Simulation summary

- bixbyite indium oxide (space group Ia3̄, no. 206), In-site Ni, charge -1, spin 1, on the In site with 6 O at a mean 2.18 Å, about S6 symmetry, nucleus: In with 6 O at 2.15 to 2.23 Å, 3.3 Å from the atom with the most spin, mean of 6 alike: DD-PBE0 on HSE06 geometries quadrupole coupling eQVzz/h of ¹¹⁵In -99.6 MHz, net spin on the atom (in its Voronoi cell) 0.000 electrons
- IGZO (space group P2/m, no. 10), complex of an In-site vacancy and In-site W, Ga and Zn ordered in rows, charge +1, spin 1/2, on the In site with 6 O at a mean 2.19 Å and the In site with 6 O at a mean 2.19 Å, about C1 symmetry, nucleus: In with 6 O at 2.09 to 2.28 Å, 2.23 Å from the atom with the most spin: hybrid DFT (HSE06) quadrupole coupling eQVzz/h of ¹¹⁵In 162 MHz, field-gradient asymmetry η 0.58, net spin on the atom (in its Voronoi cell) -0.005 electrons, net s spin on the atom (in its PAW sphere) -0.003 electrons, net p spin on the atom (in its PAW sphere) -0.005 electrons